Calculated properties

| formula | space group | case | theory | remark | result |
|---|---|---|---|---|---|
| CoPtNi intermetallic | No. 156 | Cu replacing Ni, x_Cu = 11.1% | PBE | - | density of states within about 0.4 eV of the Fermi energy 1.139 states/eV per atom; spin polarisation near the Fermi level -66.76 %; cell spin magnetic moment 23.9 μB; maximum atom-resolved spin moment 1.823 μB |
| HAl$_{5}$O$_{8}$ | No. 186 | Sn replacing Al (site 2 of 3), site fraction 1/10 | MS2 | doubtful: the moment doesn't fit the electron count, so bands are partly filled on this k-mesh | cell spin magnetic moment 0.875 μB; maximum atom-resolved spin moment 0.353 μB |